Calculated properties

Crystal & Case & Method & Average nearest-neighbor distance [angstrom] & Extent of the slab's atomic coordinates along the surface normal [angstrom] & Minimum interatomic distance [angstrom] \\
\hline
Al & (001)-oriented surface, 12.0 Å film & r²SCAN & 2.811 & 9.930 & 2.810 \\